DFT results

Sr2NiAsO6 (Fm-3m) | r2SCAN+U | magnetic moment: 0.3 μB per atom
C16H20MnN8O6 (P-1, no. 2) | r2SCAN+rVV10 | magnetic moment: 0.1 μB per atom
Fe2SrAsN (Cmcm, no. 63) | r2SCAN | magnetic moment: 0.0 μB per atom
Zr2CrPd (P4/mmm) | r2SCAN | magnetic moment: 0.3 μB per atom